DFT results

Within r2SCAN+rVV10, a parallel bilayer of MoSe2 midway between AbA BcB and AbA CaC stacking (under a vertical pressure of 2 GPa, sites lettered from the bottom, anions in capitals) (remark: not checked against measurements) is found to have a stacking energy (enthalpy) relative to AbA BcB of 27.24 meV per unit cell and a vertical separation between the closest atomic planes of neighboring layers of 3.133 Å. Within HSE06-D3(BJ) on r2SCAN+rVV10 geometries, an R-type WSe2 homobilayer with AbA AbA stacking (out-of-plane pressure of 1 GPa, stacking labeled bottom to top, anions in uppercase) (remark: not checked against measurements; sensitive to the layer spacing, which this method didn't relax) is found to have a stacking energy (enthalpy) relative to AbA BcB of 176.18 meV per unit cell. a parallel bilayer of H-MoTe2 with its upper layer shifted 1/6 of the cell's long diagonal from AbA AbA stacking (under a vertical pressure of 2 GPa, sites lettered from the bottom, anions in capitals, AbA BcB is at 1/3) was studied in r2SCAN+rVV10 (remark: not checked against measurements), where its stacking energy (enthalpy) relative to AbA BcB equals 105.94 meV per unit cell, its vertical separation between the closest atomic planes of neighboring layers equals 3.681 Å and its potential step ΔV (upper minus lower vacuum) equals -15.8 mV. Within HSE06-D3(BJ) on r2SCAN+rVV10 geometries, a parallel bilayer of WS2 in AbA AbA stacking (under a vertical pressure of 0.5 GPa, sites lettered from the bottom, anions in capitals) (remark: not checked against measurements; sensitive to the layer spacing, which this method didn't relax) is found to have a stacking energy (enthalpy) relative to AbA BcB of 137.16 meV per unit cell.